| compound | case | method | remark | out-of-plane strain in the film's middle (relative to the bulk at the same in-plane lattice) [%] | mean out-of-plane polar cation-anion offset in the bulk [Å] |
|---|---|---|---|---|---|
| VN(001)/P4mm-KNbO$_3$(001)/VN(001) capacitor under short-circuit boundary conditions | 16 cation planes thick, ending in NbO2 below and KO above, rock-salt VN strained to fit the film, started as one domain, polarized away from the top interface | r2SCAN+rVV10 | not checked against measurements | 0.0 | 0.14 |